Computed values

a-InGaO (In:Ga = 1:2), 24 In atoms, defect-free, quenched sample 1; r²SCAN (remark: such values missed their lab check, which had only other elements; a learned potential made the glass); overall mean magnitude of the ¹¹⁵In NMR quadrupolar coupling C_Q: 231 MHz; average absolute ¹¹⁵In NQCC (C_Q) across the 10 sites bonded to 5 O atoms: 243 MHz; average absolute ¹¹⁵In NQCC (C_Q) across the 11 sites bonded to 6 O atoms: 224 MHz
amorphous phase of In-Ga-Zn-O with 1:2:1 cation stoichiometry, 18 In atoms, defect-free, quenched sample 4; HSE06 on r²SCAN geometries (remark: such values missed their lab check, which had only other elements; a learned potential made the glass); overall mean magnitude of the ¹¹⁵In NMR quadrupolar coupling C_Q: 205 MHz; average absolute ¹¹⁵In NQCC (C_Q) across the 7 sites bonded to 5 O atoms: 221 MHz; average absolute ¹¹⁵In NQCC (C_Q) across the 11 sites bonded to 6 O atoms: 195 MHz
amorphous phase of In-Ga-Zn-O with 2:1:1 cation stoichiometry, 36 In atoms, defect-free, quenched sample 6; HSE06 on r²SCAN geometries (remark: such values missed their lab check, which had only other elements; a learned potential made the glass); overall mean magnitude of the ¹¹⁵In NMR quadrupolar coupling C_Q: 217 MHz; average absolute ¹¹⁵In NQCC (C_Q) across the 14 sites bonded to 5 O atoms: 227 MHz; average absolute ¹¹⁵In NQCC (C_Q) across the 21 sites bonded to 6 O atoms: 216 MHz
amorphous phase of In-Ga-Zn-O with 4:2:3 cation stoichiometry, defect-free; r²SCAN (remark: such values missed their lab check, which had only other elements; a learned potential made the glass); ¹¹⁵In C_Q magnitude averaged over sites and over 6 quenched models: 198 MHz; ¹¹⁵In NMR quadrupolar coupling C_Q (mean absolute value, minimum over 6 melt-quench models): 182 MHz; mean ¹¹⁵In NQCC magnitude (C_Q, highest of 6 quenched configurations): 209 MHz; scatter (1σ) of the mean size of the quadrupole coupling C_Q of ¹¹⁵In (over 6 quenched samples): 9 MHz
amorphous In-Ga oxide (In:Ga = 3:1), defect-free; r²SCAN with semicore states (remark: such values missed their lab check, which had only other elements; a learned potential made the glass); ¹¹⁵In C_Q magnitude averaged over sites and over 4 quenched models: 223 MHz; ¹¹⁵In NMR quadrupolar coupling C_Q (mean absolute value, minimum over 4 melt-quench models): 210 MHz; mean ¹¹⁵In NQCC magnitude (C_Q, highest of 4 quenched configurations): 236 MHz; scatter (1σ) of the mean size of the quadrupole coupling C_Q of ¹¹⁵In (over 4 quenched samples): 13 MHz
amorphous phase of In-Ga-Zn-O with 4:1:1 cation stoichiometry, 48 In atoms, defect-free, quenched sample 1; r²SCAN (remark: such values missed their lab check, which had only other elements; a learned potential made the glass); overall mean magnitude of the ¹¹⁵In NMR quadrupolar coupling C_Q: 195 MHz; average absolute ¹¹⁵In NQCC (C_Q) across the 3 sites bonded to 4 O atoms: 198 MHz; average absolute ¹¹⁵In NQCC (C_Q) across the 24 sites bonded to 5 O atoms: 199 MHz; average absolute ¹¹⁵In NQCC (C_Q) across the 21 sites bonded to 6 O atoms: 190 MHz
a-InGaZnO4 at a low density of 4.75 g/cm³, 24 In atoms, defect-free, quenched sample 4; r²SCAN with semicore states (remark: such values missed their lab check, which had only other elements; a learned potential made the glass); overall mean magnitude of the ¹¹⁵In NMR quadrupolar coupling C_Q: 255 MHz; average absolute ¹¹⁵In NQCC (C_Q) across the 4 sites bonded to 4 O atoms: 287 MHz; average absolute ¹¹⁵In NQCC (C_Q) across the 19 sites bonded to 5 O atoms: 253 MHz
amorphous phase of In-Ga-Zn-O with 2:2:1 cation stoichiometry, 28 In atoms, defect-free, quenched sample 2; HSE06 on r²SCAN geometries (remark: such values missed their lab check, which had only other elements; a learned potential made the glass); overall mean magnitude of the ¹¹⁵In NMR quadrupolar coupling C_Q: 218 MHz; average absolute ¹¹⁵In NQCC (C_Q) across the 14 sites bonded to 5 O atoms: 223 MHz; average absolute ¹¹⁵In NQCC (C_Q) across the 11 sites bonded to 6 O atoms: 199 MHz
a-InZnO (In:Zn = 1:1), 36 In atoms, defect-free, quenched sample 4; LAK on r²SCAN geometries (remark: such values missed their lab check, which had only other elements; a learned potential made the glass); overall mean magnitude of the ¹¹⁵In NMR quadrupolar coupling C_Q: 200 MHz; average absolute ¹¹⁵In NQCC (C_Q) across the 13 sites bonded to 5 O atoms: 236 MHz; average absolute ¹¹⁵In NQCC (C_Q) across the 23 sites bonded to 6 O atoms: 181 MHz
amorphous phase of In-Ga-Zn-O with 1:3:6 cation stoichiometry, 7 In atoms, defect-free, quenched sample 3; r²SCAN (remark: such values missed their lab check, which had only other elements; a learned potential made the glass); overall mean magnitude of the ¹¹⁵In NMR quadrupolar coupling C_Q: 239 MHz; average absolute ¹¹⁵In NQCC (C_Q) across the 5 sites bonded to 5 O atoms: 239 MHz